Simulation summary

r2SCAN+rVV10 predicts that the band of the antisymmetric C-H stretch of CH3 bonded to N (the lower in wavenumber of 2 such; one mode per cell) at the reacting site after the step O-HfCl3* + MeNH2 → O-HfCl2(NHMe)* + HCl (earlier: HfCl4 binds at O-H and loses Cl as HCl) on alpha-cristobalite SiO2 (101) surface carrying 4.9 × 10¹⁴ single silanols/cm² (cell area 1.6 nm²) (remark: the product may have lower forms) has an average bond length for the stretching mode of 1.094 angstrom and a Cartesian IFC between the bonded atoms in the bond direction of 29.5 eV/Å².